optB86b-vdW gives LuOCl (No. 59) an exfoliation energy of 14.8 meV/Å².
r²SCAN+D4 predicts that WO2(TeO3) (No. 5) has an exfoliation energy of 24.5 meV/Å².